First-principles data

Within rev-vdW-DF2, an ordered monolayer of the thiol C12H10S (R-SH → RS* + H*, R = biphenyl-4-yl, H* on a surface anion) on uncovered (110) surface of TiO2 with the rutile structure (areal density 2.61 nm⁻², 1-molecule supercell) (remark: sensitive to the slab's thickness) is found to have a mean number of bonds to the surface of 1 per molecule and a bond length from the molecule's S to the surface's Ti of 2.42 Å.
Within rev-vdW-DF2, an ordered monolayer of the thiol C6H6S (R-SH → RS* + H*, R = phenyl, H* on a surface anion) on bare hexagonal La2O3(0001) (areal density 3.74 nm⁻², 2-molecule supercell) (remark: includes a rearrangement of the surface) is found to have a mean number of bonds to the surface of 3 per molecule and a mean bond length from the molecule's S to the surface's La of 3.09 Å.
An ordered monolayer of the amine C6H7N (R-NH2 → RNH2*, R = phenyl) on bare CoSi2(111), ending in a Si-Co-Si trilayer (areal density 4.1 nm⁻², 2-molecule supercell) was studied in rev-vdW-DF2 (remark: not every molecule is bonded to the surface), where its mean number of bonds to the surface equals 0.5 per molecule and its bond length from the molecule's N to the surface's Si equals 1.99 Å.
An ordered monolayer of the phosphonic acid C2H7O3P (R-PO(OH)2 → RPO3H* + ½ H2, R = ethyl) on Pt(111) (clean surface) (areal density 4.28 nm⁻², 2-molecule supercell) was studied in rev-vdW-DF2, where its mean number of bonds to the surface equals 2 per molecule and its mean bond length from the molecule's O to the surface's Pt equals 2.16 Å.
An ordered monolayer of the phosphonic acid C7H9O3P (R-PO(OH)2 → RPO3H* + H*, R = benzyl, H* on a surface anion) on bare (-111)-oriented monoclinic HfO2 surface (areal density 2.29 nm⁻², 1-molecule supercell) was studied in rev-vdW-DF2 (remark: protons moved, so the layer isn't quite the equation's product), where its mean number of bonds to the surface equals 3 per molecule and its mean bond length from the molecule's O to the surface's Hf equals 2.17 Å.
An ordered monolayer of C6H6O (R-OH → RO* + H*, R = phenyl, H* on a surface anion) on bare AlN(10-10) (3.24 molecules per nm², 1 per cell) was studied in rev-vdW-DF2, where its mean number of bonds to the surface equals 1 per molecule and its bond length from the molecule's O to the surface's Al equals 1.79 Å.